First-principles data

Q: What does r2SCAN, for the best-conducting or the mean polarisation give for rutile RuO$_2$?
A: The energy of the first plasmon for the polarisation of highest conductivity or averaged over polarisations is 10.51 eV.

Task: estimate the PBEsol result for LiMgPtSb (space group F-43m).
Answer: λ⟨ω²⟩ 55 meV² and ω$_{log}$ 11.2 meV